tetragonal PdCuZnAl (P4mm) by r²SCAN → density of states within about 0.4 eV of the Fermi level 0.257 states/eV per atom
tetragonal ScZrSi (P4/nmm), neutral V_{Si}, 24-atom cell by vdW-DF-cx → density of states within about 0.4 eV of the Fermi level 0.904 states/eV per atom
Y4GeBi2Te (P2/m), As substituting for Te, 1 in 4 by HSE → density of states within about 0.4 eV of the Fermi level 0.161 states/eV per atom
IrO2 (P42/mnm), Ru substituting for Ir, 1 in 8 by GGA-PBEsol → density of states within about 0.4 eV of the Fermi level 0.472 states/eV per atom
Ru2Cl5I (Amm2), neutral Ru vacancy, 32-atom cell by DFT-LDA → density of states within about 0.4 eV of the Fermi level 0.855 states/eV per atom
NbMo2Se4Te2, two-dimensional structure by AM05 (remark: doubtful: the cell's symmetry or starting geometry may have kept it from a lower structure) → density of states within about 0.4 eV of the Fermi level 0.505 states/eV per atom
orthorhombic Co4ZrNbGe4 (Cmmm) by HSE → density of states within about 0.4 eV of the Fermi level 0.352 states/eV per atom, shear modulus (Hill average) 96.60 GPa, Young's modulus (Hill average) 248.2 GPa, highest zone-centre vibration of the computed cell 363.4 cm⁻¹, energy of mixing from Co2ZrGe2 and Co2NbGe2 in the I4/mmm structure 1.431 meV/atom, Poisson's ratio (Hill average) 0.285
trigonal Sc6PtSn2 (P31m), Ga_{Sn}, 1 in 12 by r2SCAN+SOC → density of states within about 0.4 eV of the Fermi level 1.119 states/eV per atom
orthorhombic Mg5Ag2Zn (Pbam), Li_{Zn}, 1 in 4 by r²SCAN → density of states within about 0.4 eV of the Fermi level 0.276 states/eV per atom
monoclinic Ga2NAs (Pm), neutral As_{N} (site 2 of 3), 24-atom cell by HISS → density of states within about 0.4 eV of the Fermi level 0.032 states/eV per atom
orthorhombic Hf2Zr2Al3 (Cmmm) by optB86b-vdW → density of states within about 0.4 eV of the Fermi level 0.577 states/eV per atom
hexagonal Ti4InBiN2 (P-6m2), P_{N}, 1 in 8 by GGA-PBEsol → density of states within about 0.4 eV of the Fermi level 0.659 states/eV per atom
trigonal Au7In6Sb2 (P-3m1) by r²SCAN → density of states within about 0.4 eV of the Fermi level 0.375 states/eV per atom
tetragonal CrFe2Pt9 (P4/mmm), neutral Cr_{Pt} (site 2 of 4), 48-atom cell by GGA-PBEsol (remark: not the ground state) → density of states within about 0.4 eV of the Fermi level 1.141 states/eV per atom, spin polarisation near the Fermi level -2.12 %, net spin moment of the cell 46.55 μB, largest spin moment on one atom 3.309 μB
orthorhombic Ti3WMo2B4 (Amm2), neutral N_{i}, 30-atom cell by HSE → density of states within about 0.4 eV of the Fermi level 0.228 states/eV per atom
TiPt5P (P4/mmm), neutral Ti-on-P antisite, 28-atom cell by BEEF-vdW → density of states within about 0.4 eV of the Fermi level 0.585 states/eV per atom
tetragonal Fr5PtPoO2 (P4/mmm), neutral V_{Pt}, 36-atom cell by r²SCAN (remark: doubtful: the average over energy may be far from the value at the Fermi level itself, and can even change the other way) → density of states within about 0.4 eV of the Fermi level 0.491 states/eV per atom
rhombohedral Be17Zr2 (R-3m), Ti_{Zr}, 1 in 4 by HSE → density of states within about 0.4 eV of the Fermi level 0.142 states/eV per atom
orthorhombic CaLa2Cu4Si4 (Immm), neutral La_{Cu} (4-fold site), 33-atom cell by HSEsol → density of states within about 0.4 eV of the Fermi level 0.366 states/eV per atom
MoSi2-type Ti2Pd, Au_{Ti}, 1 in 18 by r2SCAN+SOC → density of states within about 0.4 eV of the Fermi level 0.842 states/eV per atom
monoclinic Ta3TiC3Si (Cm) by DFT-LDA → density of states within about 0.4 eV of the Fermi level 0.335 states/eV per atom
cubic PtAg3 (Pm-3m), Mg_{Ag}, 1 in 24 by OFR2 → density of states within about 0.4 eV of the Fermi level 0.289 states/eV per atom
trigonal Zr3Ti3GeSi2 (P31m), neutral V_{Ti}, 27-atom cell by HSE12s → density of states within about 0.4 eV of the Fermi level 0.604 states/eV per atom
tetragonal Ir2CoNi (I4/mmm), Zn_{Co}, 20% Zn by HISS (remark: doubtful: the cells may be in different spin or electronic states, so their differences needn't come from the stated change) → density of states within about 0.4 eV of the Fermi level 0.388 states/eV per atom, spin polarisation near the Fermi level -30.84 %, net spin moment of the cell 24.31 μB
MAX-phase Zr2InN, Se_{N}, 1 in 8 by DFT-LDA → density of states within about 0.4 eV of the Fermi level 0.448 states/eV per atom
NbWS2Te2, P_{S} (next to 2 Nb and 1 W) in a sheet, 1 in 12 by HSE (remark: doubtful: the cells may differ in a second way, such as a distortion that only some of them made, so their differences needn't come from the stated change) → density of states within about 0.4 eV of the Fermi level 0.270 states/eV per atom
tetragonal MgPt6Sn (P4/mmm), neutral Mg_{Sn}, 32-atom cell by optB88-vdW → density of states within about 0.4 eV of the Fermi level 0.665 states/eV per atom
Ca2Rh3Ni (R-3m) by BEEF-vdW → density of states within about 0.4 eV of the Fermi level 0.912 states/eV per atom
Ba3V2O3S4 (P63), Nb substituting for V (3-fold site), 1 in 4 by DFT-LDA → density of states within about 0.4 eV of the Fermi level 0.282 states/eV per atom, spin polarisation near the Fermi level 68.65 %, net spin moment of the cell 3.221 μB, largest spin moment on one atom 1.440 μB
tetragonal NbWMo6 (P4/mmm), neutral V_{Mo} (site 3 of 3), 32-atom cell by HSE → density of states within about 0.4 eV of the Fermi level 0.445 states/eV per atom
orthorhombic Zr2Zn3Al3 (Pmmm) by HSE → density of states within about 0.4 eV of the Fermi level 0.241 states/eV per atom
Zr3C2 (Immm) by HSE → density of states within about 0.4 eV of the Fermi level 0.354 states/eV per atom